reaction Co(tmeda)Cl2* → Co(CH3N(CH2)CH2CH2N(CH3)CH3)Cl2* + H* on Co/Si-terminated CoSi(100) precovered with 2.6 N(CH3)2 per nm², 1.56 nm² cell, tmeda: tetramethylethylenediamine
functional: RPBE//rev-vdW-DF2
remark: the barrier may be far too high, as the path may not begin at the reactant's lowest pose; the clean surface was searched harder than the layer; it binds differently on the clean surface
change in apparent activation energy relative to the clean surface, both measured from the gas phase: 2.98 eV

decomposition of surface-bound MoOCl4 to surface-bound MoCl4 and O on Mo(321) with 5.4 coadsorbed Al atoms per nm², periodic surface cell of 1.11 square nanometres
functional: optB88-vdW//rev-vdW-DF2
remark: the same calculation in rev-vdW-DF2 missed its lab check on clean surfaces' barriers; the clean surface's value is doubtful
change in apparent activation energy relative to the clean surface, both measured from the gas phase: 1.67 eV